With HLE16, we obtain for Na₃LiMn₂Br₄Cl₄ [Pm, monoclinic] (remark: doubtful) an average electron effective mass of 4.83 mₑ.
Calculations on Ti₂Co₂Cu [P4/mbm, tetragonal] with DFT-PBEsol yield an incompressibility of 177 GPa.
Calculations on the (110) face of Pt₃Ag₂ [I4/mmm, tetragonal] (7.8 Å thick) with DFT-r2SCAN yield an E_vac − E_F of 5.00 eV.
Calculations on a 2D sheet of Sb₆SeTe₈ with DFT-HSE06 yield a theoretical maximum gap around the Fermi energy of 0.981 eV and a theoretical ε(lowest unoccupied) − ε(highest occupied) of 0.981 eV.
Calculations on a (11-20) film of LaY4Al2 (about 8 Å thick (on the ordered crystal's own axes), with Ga for the outermost Al) with DFT-HSE06 yield a theoretical band gap of 0.00 eV.
With AM05, we obtain for Ta₅Fe [P4/mmm, tetragonal] a magnetic moment per atom of 0.06 μ_B/atom.
With r2SCAN+SOC, we obtain for the (001) face of ScPtGe [Pnma, orthorhombic] (14.8 Å thick) (remark: doubtful: it includes the strain energy of another functional's geometry) a surface energy γ of 1.82 J/m^2.
With DFT-HSE06, we obtain for Pb substituting for Ba (9-fold site) in Ba4Hf3O10 [I4/mmm] (1 in 8) (remark: doubtful: the result may have an error that comes from the set-up or the analysis) a ⟨d⟩ from the doped site to its 9 NNs of 2.883 Å.
With DFT-r2SCAN, we obtain for the (100) face of Mg₂ZnN₂ [C2/m, monoclinic] (9.3 Å thick) a surface energy γ of 1.23 J/m^2.
Calculations on neutral Li at an interstitial site in alpha-OsP₄ (30-atom simulation cell) with TM yield a theoretical maximum gap around the Fermi energy of 0.481 eV and a theoretical ε(lowest unoccupied) − ε(highest occupied) of 0.000 eV. In experiments on undoped OsP4 (r, CdP4 type, P21/c), the band gap is 0.4 eV (powder, 300 to 500 K, thermal gap, twice the resistivity activation energy, resistivity vs temperature).
With MACE-MPA-0 (machine-learned potential), we obtain for MnCu4S5 [I-4] (remark: without LO-TO splitting) a highest-frequency Γ mode without LO–TO splitting of 358 cm⁻¹.
Calculations on FeCo₂Al₈ [Immm, orthorhombic] with DFT-r2SCAN (remark: not the ground state) yield a unit cell dimension a of 3.936 Å, a b lattice parameter of 7.058 Å and a unit-cell parameter c of 10.69 Å.
With DFT-r2SCAN, we obtain for the (101) face of Co₅Ga₄Al [P4/mmm, tetragonal] (5.6 Å thick) (remark: doubtful) a surface energy γ of 2.07 J/m^2.
Calculations on the (11-20) surface of FrKCl2 [R-3m] (9.3 Å film) with PBEsol+SOC yield a surface energy γ of 0.21 J/m^2.
Calculations on Rb₄Hg₂O [C2/m, monoclinic] with DFT-r2SCAN yield a formation energy of -0.56 eV/atom.
With r2SCAN+rVV10, we obtain for the (010) surface of La2Ni2Ga [C2/c] (11.0 Å film) an E_vac − E_F of 3.06 eV.
With DFT-HSE06, we obtain for the (112̄0) face of Ti₄InBiN₂ [P6̄m2, hexagonal] (4.8 Å thick) an E_vac − E_F of 3.79 eV.
With DFT-r2SCAN, we obtain for W substituting for Ni in FePt2Ni [P4/mmm] (1 in 8) a substitutional energy of 0.43 eV.
With mBEEF, we obtain for CoGe [R-3m] an average DOS within approximately ±0.4 eV of the Fermi level of 0.281 states/eV per atom, a spin polarisation of the electronic states near the Fermi level of 18.42 % and a maximum atom-resolved spin moment of 0.965 μB.
With rVV10, we obtain for BaCrSn₂F₈ [P1̄, triclinic] a maximum atom-resolved spin moment of 3.073 μB.
With r2SCAN+D4, we obtain for the (100) face of Sr₂Ag₂In [C2/c, monoclinic] (5.1 Å thick) an E_vac − E_F of 2.40 eV.
Calculations on TaWN [P3m1] with DFT-r2SCAN yield a unit cell dimension a of 3.032 Å, a unit-cell parameter c of 4.831 Å, a theoretical density of 16.35 g cm⁻³, a nearest-neighbor distance averaged over all atoms of 2.150 Å and a shortest nearest-neighbor distance of 2.136 Å.
With optB88-vdW, we obtain for the (110) face of CdHgS₂ [I4̄2d, tetragonal] (6.2 Å thick) (remark: doubtful: it includes the strain energy of another functional's geometry) a surface energy γ of 0.49 J/m^2.
Calculations on Ba₅SnS₆ [C2/m, monoclinic] with DFT-HSE06 yield a unit cell dimension a of 7.738 Å, a b lattice parameter of 13.41 Å, a unit-cell parameter c of 7.733 Å, a theoretical density of 4.381 g cm⁻³, a nearest-neighbor distance averaged over all atoms of 3.104 Å and a lattice angle β of the conventional cell of 109.5 degrees.
Calculations on GaSbO₄ [C2/m, monoclinic] with DFT (LDA) (remark: doubtful: it includes the strain energy of another functional's geometry) yield a formation energy of -1.78 eV/atom.
Calculations on a Co-on-Ni substitution in Pt₂Ni₂GeSi [P4mm, tetragonal] (1 of 8 replaced) with DFT-HSE06 yield a substitutional energy of 0.88 eV.
With DFT-HSE06, we obtain for LiSc2NbN4 [Fmm2] an average electron effective mass of 0.50 mₑ.
Calculations on Ba₃Ag₈Ga₃ [P1̄, triclinic] with DFT-r2SCAN yield a unit cell dimension a of 4.737 Å, a b lattice parameter of 8.899 Å and a unit-cell parameter c of 9.133 Å.
With DFT-r2SCAN, we obtain for the (010) face of Hf₂NbVN₄ [Cm, monoclinic] (6.2 Å thick) a surface energy γ of 2.68 J/m^2.
With DFT-r2SCAN, we obtain for a neutral Se self-interstitial in Ca₅Se₄Te [I4/m, tetragonal] (supercell size: 30 atoms, reference: pure elements) a ΔE_f of 1.71 eV.
Calculations on Sb substituting for W (site 2 of 2) in Nb2W2S7Te [P3m1] (1 in 6) with PET-MAD-S 1.6 (machine-learned potential) (remark: doubtful: it includes the strain energy of another functional's geometry) yield a substitutional energy of 4.14 eV.
With DFT-r2SCAN, we obtain for a Re-on-Pt substitution in PtS [P4₂/mmc, tetragonal] (1 of 16 replaced) (remark: doubtful: the cell's symmetry or starting geometry may have kept it from a lower structure) a cell spin magnetic moment of 3 μB and a maximum atom-resolved spin moment of 1.797 μB.